First-principles data

crystal  space group  case  theory  remark  result
Mo(C<sub>6</sub>H<sub>6</sub>)<sub>2</sub> on amorphous SiO<sub>2</sub> with 4.1 Si-CH<sub>3</sub> groups/nm²  -  not dissociated, surface concentration 0.69E14 cm-2  r2SCAN+rVV10  one small patch, and a learned potential made the glass  deformation energy of the surface 0.02 eV; deformation energy of the adsorbate 0.00 eV; interaction energy of the deformed adsorbate and surface -0.59 eV; nonlocal dispersion term of the adsorption energy -0.40 eV
a-Al<sub>2</sub>O<sub>3</sub> on a-SiO<sub>2</sub>  -  O atom (bonded to 3 Al at 1.79 to 1.84 Å; 2.5 Å from the defect's centre; 5.2 Å into the amorphous Al2O3 from the interface) at an O vacancy (charge -2; 4.4 Å into the amorphous Al2O3 from the interface) in a stack  hybrid DFT (HSE06)  one small model of the interface; includes a wider rearrangement of the stack  intrinsic-atomic-orbital (IAO) charge of O (ground state) -0.89 e
monoclinic HfO<sub>2</sub>  -  N–H complex (N<sub>O</sub>–H<sub>i</sub>), O sublattice position coordinated by 3 Hf atoms, mean separation 2.08 Å, total spin magnetization 1 μB (charge state +3), 0 μB (charge state +2), metastable state of the +3 defect  hybrid DFT (HSE06)  it has rearranged away from the named sites; one charge is never the lowest (negative U); the pair isn't bound at some charges; such energies were too low in their lab check  vertical emission energy if radiative (electron capture at charge +3) 3.72 eV
amorphous In-Ga-Zn-O (In:Ga:Zn = 4:1:1)  -  O atom (bonded to 4 In; 3.88 Å from the defect) at an O vacancy holding one H (charge -1; as H on metal; the missing O was bonded to 3 In and 1 Zn; nearest metals Ga at 1.7 Å, In at 1.7 Å, In at 2.5 Å, In at 2.9 Å and Zn at 3.2 Å)  HSE06 on r2SCAN geometries  such values missed their lab check; a learned potential made the glass; metals trap two of the electrons, and in HSE06 such forms are almost never as stable as charge +1  quadrupole coupling C_Q of ¹⁷O -2.68 MHz
gaseous CoBr(CO)2  -  name: bromodicarbonylcobalt  CCSD(T)//ωB97X-D3(BJ)  not checked against measurements  vertical ionization energy 8.92 eV; adiabatic ionization energy 8.63 eV; vertical electron affinity 1.53 eV; adiabatic electron affinity 2.09 eV; anion vertical detachment energy 2.22 eV
amorphous InGaO_x (In/Ga = 1/1)  -  nearest metal to an H on metal at an O vacancy holding one H (charge +1)  DFT (r2SCAN)  such values missed their lab check; a learned potential made the glass; some sites include a lasting rearrangement of the glass  size of the quadrupole coupling C_Q of ⁷¹Ga (mean over 8 sites where that is Ga) 16.0 MHz; size of the quadrupole coupling C_Q of ⁷¹Ga (lowest of 8 sites where that is Ga) 7.0 MHz; size of the quadrupole coupling C_Q of ⁷¹Ga (highest of 8 sites where that is Ga) 26.1 MHz; scatter (1σ) of the size of the quadrupole coupling C_Q of ⁷¹Ga (over 8 sites where that is Ga) 6.0 MHz; size of the quadrupole coupling C_Q of ⁷¹Ga (mean over the 4 sites where it's bonded to 3 O and 1 H) 16.7 MHz; size of the quadrupole coupling C_Q of ⁷¹Ga (mean over the 4 sites where it's bonded to 4 O and 1 H) 15.3 MHz
the first transition state in the aqueous cleavage of the Si-O bond of Si(OSiH3)2F-OSiH3 (a cluster model of SiO2) by F⁻  -  3 further explicit waters, etchant at 1 mol/L, associative path; at this point: Si-F forms  ωB97M-V/SMD//B3LYP-D4  -  Si-O Wiberg bond order (bond to the leaving group) 0.74; intrinsic atomic orbital charge on the central Si 1.97 e; intrinsic atomic orbital charge on the leaving O -1.01 e; Si-F Wiberg bond order (forming bond) 0.14
ZnO  P63mc  slip by 1/3[-12-10] on (10-10), between atomic planes 1.89 Å apart, under 3% tensile strain along the plane's normal, counting the work against that constant stress  HSE06 on r2SCAN geometries  not checked against measurements  unstable stacking fault energy (relaxed only along the normal) 1176 mJ/m²
Hf<sub>0.5</sub>Zr<sub>0.5</sub>O<sub>2</sub> + 6.25 at.% Ti (cation basis), orthorhombic Pbca, antipolar  -  in-plane cell vectors of the polar phase's (001) plane scaled by +1% biaxial strain, own orientation of lowest energy, one special quasi-random Hf<sub>15</sub>Zr<sub>15</sub>Ti<sub>2</sub>O<sub>64</sub> cell  r2SCAN+rVV10  -  mean Bader charge of Ti 2.35 e; mean Bader charge of Hf 2.73 e; mean Bader charge of Zr 2.69 e; mean Bader charge of O -1.34 e
an isolated pair of neutral Si atoms  -  lowest electronic state found  scalar-relativistic r2SCAN  -  highest occupied orbital energy (1.5 Å apart) -6.40 eV; highest occupied orbital energy (1.6 Å apart) -6.15 eV; highest occupied orbital energy (1.8 Å apart) -5.78 eV; highest occupied orbital energy (2 Å apart) -5.39 eV
fluorinated rutile TiO<sub>2</sub>(110) (5.2 terminal F/nm², 5.2 bridging F/nm²)  -  etch step *TiF2 + HCl(g) → *TiF2-Cl + H (on 1 O) (HCl splitting its H-Cl bond), initial bond lengths of one Ti at the site: Ti–O 1.86, 1.90, 1.90, 2.02 Å and Ti–F 1.97, 1.97 Å, 1.15 nm² cell  HSE06-D3(BJ)//r2SCAN+rVV10  not checked against measurements; a surface atom is also pulled from its site; sensitive to the slab's thickness; the surface is metastable, as it has a lower form  reaction energy (from the separated reactants to the product) 0.83 eV
Sb in place of one Rh atom 3.7 Å below the Rh(100) surface  -  -  BEEF-vdW on rescaled rev-vdW-DF2 geometries  the same calculation in rev-vdW-DF2 missed its lab check on pure metals  substitution energy (Sb taken from gaseous SbH3 minus 3/2 H2, Rh returned to solid Rh) -1.76 eV
amorphous InGaZnO<sub>4</sub> with a low mass density of 4.75 g cm⁻³  -  O atom (bonded to 2 In, 1 Ga and 1 Zn; 2.52 Å from the defect) at an O vacancy holding two H (charge 0; as two H on metals; the missing O was bonded to 2 In and 1 Ga; nearest metals Ga at 1.7 Å, In at 2.0 Å, In at 2.4 Å, Ga at 3.3 Å and Zn at 3.8 Å)  LAK on r2SCAN geometries  such values missed their lab check; a learned potential made the glass  quadrupole coupling C_Q of ¹⁷O 4.03 MHz
pristine (100) surface of TiN  -  reaction Ru(PhEt)(Et-chd) → Ru(PhEt)* + Et-chd* (Ru(PhEt)(Et-chd) = (1-ethyl-1,4-cyclohexadiene)(ethylbenzene)ruthenium) at a full inhibitor layer of trimethoxy(propyl)silane (bound by Si(nPr)(OMe)3 → SiC5H13O2* + CH3O*; 1.7 per nm²), less one molecule per cell,, 1.78 nm² surface unit cell, gas-phase pressure of 10 Pa  transition-state theory on r2SCAN+rVV10  not checked against measurements; from a constrained structure, not a true saddle; the top may be a constrained point on the way into the layer; with estimated vibrations  Arrhenius activation energy of the reaction from the adsorbed state (250 °C) 1.25 eV; log10 of the prefactor of the reaction from the adsorbed state in s⁻¹ (250 °C) 15.7; log10 of the rate constant of the reaction from the adsorbed state in s⁻¹ (250 °C) 3.7; log10 of the reverse rate constant in s⁻¹ (250 °C) -5.7; log10 of the reaction probability per collision (250 °C) -5.0
the aqueous equilibrium [RuO2F2(H2O)2] + HF ⇌ [RuOF3(OH)(H2O)] + H2O  -  -  PBE0-D3(BJ)/SMD//B3LYP-D4 with 12 explicit outer waters  not checked against measurements, and ωB97M-V/SMD's mean absolute error on binding constants is 1.8 log units; a closed shell was kept, though an open one is lower  log10 of the equilibrium constant at 25 °C -14.4
the reaction AlCl* + H* → Al* + HCl* on Al-terminated RuAl(100)  -  -  harmonic transition-state theory on r2SCAN+rVV10//rev-vdW-DF2  the same calculation in rev-vdW-DF2 missed its lab check on barriers; the path may rise further; only an estimate, as no saddle converged  log10 of the forward rate constant in s⁻¹ (200 °C, per site at unit coverages) -3.8; log10 of the forward rate constant in s⁻¹ (300 °C, per site at unit coverages) -0.6; log10 of the forward rate constant in s⁻¹ (400 °C, per site at unit coverages) 1.6
Mo(CH<sub>2</sub>CHCHCH<sub>2</sub>)(ads) → Mo(CH<sub>2</sub>CHCCH<sub>2</sub>)(ads) + H(ads) on the Mo(110) surface  -  -  harmonic transition-state theory on r2SCAN+rVV10//rev-vdW-DF2  the same calculation in rev-vdW-DF2 missed its lab check on barriers  log10 of the forward rate constant in s⁻¹ (200 °C) 4.6; log10 of the forward rate constant in s⁻¹ (300 °C) 6.3; log10 of the forward rate constant in s⁻¹ (400 °C) 7.4
gaseous ZnCl(NSi2H6)⁺  -  doublet, cation of: chloro(disilylamido)zinc  ωB97X-D3(BJ)  -  Hirshfeld charge on the Zn atom 0.68 e; Hirshfeld charge on the Cl atom -0.19 e; Hirshfeld charge on the disilylamido ligand 0.51 e; Hirshfeld spin population on the Zn atom 0.04; Hirshfeld spin population on the Cl atom 0.01; Hirshfeld spin population on the disilylamido ligand 0.96
bare (110)-oriented tungsten surface  -  surface W atom (bonded to H and 10 W, and to C of the adsorbate; level with the adsorbate-free surface's top heavy atom; one of 3 alike) beside reacted AlMe3 (split into CH3Al (on W) and 2 × CH3 (on W)), adsorption density 0.88 nm⁻²  PBEsol ΔSCF on r2SCAN+rVV10 geometries  its lab check passed, but had no case like this; other products may be lower  core-level W 4f7/2 binding energy (from the Fermi level, calibrated to one measured line) 31.24 eV; core-level W 4f7/2 binding-energy shift (relative to the substrate's own line) -0.15 eV
Mo dissolved interstitially in amorphous silicon nitride SiN:H with 20% H  -  q = 0, ensemble mean over amorphous models, lowest-energy site in each  HSE06 on r2SCAN geometries  not checked against measurements; the glass is a bond-switching model; the glass settled further in some cells  solution energy (against a free Mo atom) -2.37 eV
gas-phase reaction Zr(NEtMe)4 + HF → ZrF(NEtMe)3 + HNEtMe  -  -  PBE0-D3(BJ)  not checked against measurements  reaction enthalpy at 298 K -123.5 kJ/mol; reaction entropy at 298 K and 1 bar 39 J/(mol K)
amorphous In-Ga-Zn-O (In:Ga:Zn = 2:1:1)  -  O atom (bonded to 2 In and 2 Zn; 2.76 Å from the defect) at interstitial H (charge -1; as a hydroxyl; nearest metals In at 2.6 Å, Zn at 2.6 Å, In at 2.6 Å, In at 2.6 Å and Zn at 2.7 Å)  HSE06 on r2SCAN geometries  such values missed their lab check; a learned potential made the glass; it may ionize in a larger cell; metals trap two of the electrons, and in HSE06 such forms are almost never as stable as charge +1; the sign means little, as η is near 1  quadrupole coupling C_Q of ¹⁷O -2.04 MHz
Ru (0001), bare  -  reaction Hf(NMe2)4 → Hf(NMe2)3* + NMe2* (Hf(NMe2)4 = tetrakis(dimethylamido)hafnium) at a full inhibitor layer of butanal (bound by butanal → C4H7O* + ½ H2; 3.8 per nm²), less one molecule per cell,, 1.57 nm² surface unit cell, gas-phase pressure of 10 Pa  transition-state theory on r2SCAN+rVV10  not checked against measurements; a higher saddle may lie on the way; the inhibitors move aside, over an unknown barrier; with estimated vibrations  log10 of the prefactor of the reaction from the adsorbed state in s⁻¹ (250 °C) 13.1; log10 of the rate constant of the reaction from the adsorbed state in s⁻¹ (250 °C) 9.8
gaseous SbH2(SiH3)  -  -  PBE0-D3(BJ)  -  Sb-H distance (centre to ligand) 1.709 Å; Sb-Si distance (centre to ligand) 2.574 Å; intrinsic atomic orbital charge on the central Sb 0.16 e; Bader charge on the central Sb 0.58 e